First-principles data

formula, case, functional, remark, ν̃_harm [1/cm], harmonic frequency with H replaced by D [1/cm]
"SiO2(101) (α-cristobalite, 4.9 single silanols/nm²)", "band of the wag of CH2 bonded to two C (mixed with the bend of CH bonded to two C and Ru; the higher in wavenumber of 2 such; one mode per cell) at the reacting site after the step Ru(chd)(CO)3 → Ru(chd)(CO)2* + CO (chd = 1,3-cyclohexadiene), 1.6 nm² cell", r2SCAN+rVV10, such values missed their lab check in r2SCAN+rVV10; the product may have lower forms, 1333, 1043